Calculated properties

amorphous In-Ga-Zn-O (In:Ga:Zn = 1:1:2), O atom (bonded to 2 In and 2 Zn; 3.16 Å from the defect) at an O vacancy holding one H (charge +1; as H on metal; the missing O was bonded to 1 In, 1 Ga and 1 Zn; nearest metals Ga at 1.6 Å, In at 2.1 Å, Zn at 2.4 Å, Zn at 3.2 Å and Zn at 3.3 Å) by LAK on r2SCAN geometries (remark: such values missed their lab check; a learned potential made the glass) => NQCC C_Q for ¹⁷O 2.17 MHz
the reaction Ta(N(CH3)2)(NH2)* → Ta(NH2)* + N(CH3)2* on N-terminated ε-TaN(10-11) by harmonic transition-state theory on r2SCAN+rVV10//rev-vdW-DF2 (remark: the same calculation in rev-vdW-DF2 missed its lab check on barriers) => log10 k_fwd (s⁻¹) at 200 °C 1.5, log10 k_fwd (s⁻¹) at 300 °C 3.5, log10 k_fwd (s⁻¹) at 400 °C 4.9, log10 of the site-normalized backward rate constant in s⁻¹ at unit coverages, 300 °C 4.5
AuNi2Sn4 in R-3m, r2SCAN structure by r2SCAN+SOC => a-axis ρ₀λ figure of merit in the constant-mean-free-path approximation 10.7 ×10⁻¹⁶ Ω m², ρ₀λ product along c (constant mean free path approximation) 25.1 ×10⁻¹⁶ Ω m², resistivity × mean free path (constant MFP, based on direction-averaged conductivity) 13.2 ×10⁻¹⁶ Ω m²
antipolar orthorhombic (Pbca) HfO2 doped with 3.12 cat.% Sr, charge-compensated by oxygen vacancies on 1.56% of the O sites, clamped to the polar phase's (111) plane at +3% biaxial strain, in its own lowest orientation, one quasi-random Hf31SrO63 cell by r2SCAN+rVV10 => effective number of nearest neighbors of Sr 6.8, mean Sr bond length 2.502 Å, effective number of nearest neighbors of Hf 6.6, mean Hf bond length 2.145 Å, effective number of nearest neighbors of O 3.3, mean O bond length 2.146 Å
gaseous CuO, name: copper monoxide by binary-encounter-Bethe (BEB) theory on Hartree-Fock orbitals with an ωB97M-V threshold (remark: not checked against measurements; Hartree-Fock's electronic state may differ from DFT's) => maximum total electron-impact ionization cross section 4.75 Å², electron energy at the ionization cross section maximum 120 eV
amorphous In-Ga-Zn-O (In:Ga:Zn = 1:2:1), In atom (neighbours O at 2.15, 2.15, 2.17, 2.18 and 2.18 Å; nearest metal Zn at 2.90 Å), defect-free, quenched sample 4 by r2SCAN ΔSCF (remark: not checked against measurements; a learned potential made the glass) => core-electron binding energy shift ΔCEBE of In 3d from the In mean in the defect-free film 0.59 eV
tetragonal (P42/nmc) phase of ZrO2 doped with Pb on 3.12% of cation sites, with 1.56% of the O sites vacant for charge compensation, stress-free, one quasi-random Zr31PbO63 cell by LDA (remark: not checked against measurements) => pseudocubic lattice parameter, shortest axis 5.043 Å, pseudocubic lattice parameter b_pc, with a_pc ≤ b_pc ≤ c_pc 5.043 Å, largest of the three pseudocubic cell lengths 5.123 Å
amorphous In-Ga-Zn-O (In:Ga:Zn = 4:1:1), O atom (bonded to 3 In and 1 Ga; 2.57 Å from the defect) at interstitial H (charge +1; as a hydroxyl; nearest metals Zn at 2.3 Å, In at 2.6 Å, Ga at 2.7 Å, In at 2.7 Å and In at 2.9 Å) by HSE06 on r2SCAN geometries (remark: such values missed their lab check; a learned potential made the glass; includes a lasting rearrangement of the glass) => NQCC C_Q for ¹⁷O -2.13 MHz
Al2Ca in Fd-3m, off-center Cl on Al's site by PBEsol + defect scattering theory (remark: not checked against measurements) => specific residual resistivity (dilute limit) 18.7 μΩ cm per at.%
amorphous In-Zn-O with In:Zn = 1:5, Zn atom (bonded to 4 O; 2.58 Å from the defect) at interstitial H (charge +1; as a hydroxyl; nearest metals Zn at 2.5 Å, Zn at 2.5 Å, Zn at 2.6 Å, Zn at 2.7 Å and Zn at 2.8 Å) by HSE06 on r2SCAN geometries (remark: such values missed their lab check; a learned potential made the glass; includes a lasting rearrangement of the glass) => ⁶⁷Zn NMR quadrupolar coupling parameter C_Q 25.7 MHz
amorphous InGaZnO4 (cooled at 3 K/ps), O atom (bonded to 1 In, 1 Ga and 2 Zn; 3.26 Å from the defect) at interstitial H (charge -1; as H on metal; nearest metals Zn at 1.8 Å, In at 1.9 Å, Zn at 2.5 Å, In at 3.4 Å and Zn at 3.5 Å) by HSE06 on r2SCAN geometries (remark: such values missed their lab check; a learned potential made the glass; usually not the lowest form at this charge; includes a lasting rearrangement of the glass) => NQCC C_Q for ¹⁷O -2.69 MHz
rutile GeO2, H-Al pair (H_i–Al_Ge), charge 0 by r2SCAN (remark: such values missed their lab check) => initial-state shift in O 1s core-electron binding energy (ΔCEBE) from its perfect-crystal value, for a single atom 3.4 Å from the defect center 0.09 eV, initial-state shift in Ge 2p core-electron binding energy (ΔCEBE) from its perfect-crystal value, for a single atom 3.6 Å from the defect center -0.20 eV, initial-state shift in O 1s core-electron binding energy (ΔCEBE) from its perfect-crystal value, for a single atom 4.6 Å from the defect center 0.25 eV
a-Si3N4 with 4.3 NH2/nm² and 4.3 NH/nm², reaction N-H* + HfCl4 → N-HfCl3* + HCl at a full inhibitor layer of benzenethiol (bound by PhSH + NH2* → C6H5S* + NH3; 3.4 per nm²), less one molecule per cell,, 1.16 nm² cell by r2SCAN+rVV10 (remark: not checked against measurements; its edge-sharing tetrahedra may be unusually reactive; one patch of a glass that a learned potential made; the slab has a lower form) => TS energy relative to separated reactants 0.12 eV, E_TS − E_IS, with the adsorbed state as initial state (IS) 1.47 eV, increase in TS energy caused by the inhibitor, relative to the uninhibited surface, each at its best site 1.41 eV, ΔE_rxn (separated reactants → adsorbed products) -0.38 eV, reaction energy to the fully separated products, referenced to the separated reactants 0.08 eV
gas-phase ion-pair formation e⁻ + RuMeCl2 → RuCl2⁻ + CH3⁺ + e⁻ by PBE0-D3(BJ)//ωB97X-D3(BJ) (remark: not checked against measurements) => thermochemical threshold E_th(0 K) 9.42 eV
wurtzite Al0.83Sc0.17N with Lu on 12.5% of the cation sites, stress-free, one quasi-random Al34Sc8Lu6N48 cell by r2SCAN+rVV10 => mean BEC of N perpendicular to c -2.71 e, mean Born effective charge of nitrogen parallel to the c axis -2.89 e
isolated Si⁰–Sr⁰ atom pair, lowest electronic state found, spin-unrestricted by scalar-relativistic r2SCAN => 2M_S at R = 1.1 Å 0.00, 2M_S at R = 1.2 Å 0.00, 2M_S at R = 1.3 Å 0.00, 2M_S at R = 1.4 Å 0.00, 2M_S at R = 1.5 Å 0.00, 2M_S at R = 1.6 Å 0.00